| Crystal | Space group | Case | Theory | Result |
|---|---|---|---|---|
| PtMn | P4/mmm | V substituting for Pt, 1 in 16 | mBEEF | N(E) within ~0.4 eV of EF 0.436 states/eV per atom; spin polarisation near the Fermi level 7.61 %; net spin magnetic moment per cell 2.745 μ_B; highest spin magnetic moment among all atomic sites 3.934 μ_B |
| Y5Ge3C | P63/mcm | - | HSE06 | N(E) within ~0.4 eV of EF 0.415 states/eV per atom |
| tetragonal La1 N1 Ni1 | P42/mmc | point defect O_N, 1 out of 8 | HSE12s | N(E) within ~0.4 eV of EF 0.178 states/eV per atom |
| tetragonal Al2 Ba1 Ga2 Sr1 | P4mm | point defect Li_Ga (site 1 of 2), 1 out of 8 | LDA | N(E) within ~0.4 eV of EF 0.449 states/eV per atom |
| trigonal Ag2 Zn7 | P-31m | - | WC | N(E) within ~0.4 eV of EF 0.300 states/eV per atom |
| YIrZn | Cmcm | neutral Zn-on-Ir antisite, 36-atom cell | OFR2 | N(E) within ~0.4 eV of EF 0.481 states/eV per atom |
| CaZn | Cmcm | neutral H interstitial, 24-atom cell | PBEsol | N(E) within ~0.4 eV of EF 0.734 states/eV per atom |
| triclinic Cu8 S4 Se3 Te1 | P1 | - | PBEsol | N(E) within ~0.4 eV of EF 0.229 states/eV per atom; mixing enthalpy with respect to Cmc21 Cu2TeS and Cmc21 Cu2SeS 0.730 meV atom⁻¹ |
| hexagonal B4 C4 Li3 Na1 | P-6m2 | - | PBEsol | N(E) within ~0.4 eV of EF 0.050 states/eV per atom; Voigt–Reuss–Hill shear modulus 112.2 GPa; Young's modulus (Voigt–Reuss–Hill average) 269.6 GPa; elastic stiffness constant C11 596.0 GPa; elastic stiffness constant C12 89.21 GPa; elastic stiffness constant C13 -2.20 GPa |
| Ta16Nb4C15S | Cm | - | optB88-vdW | N(E) within ~0.4 eV of EF 0.364 states/eV per atom |
| trigonal C3 Hf2 Zr1 | P-3m1 | neutral point defect V_C (site 3 of 4), simulation box of 36 atoms | mBEEF | N(E) within ~0.4 eV of EF 0.128 states/eV per atom |
| hexagonal O1 Zr3 | P6322 | point defect Pb_Zr, 1 out of 18 | r2SCAN+SOC | N(E) within ~0.4 eV of EF 0.631 states/eV per atom |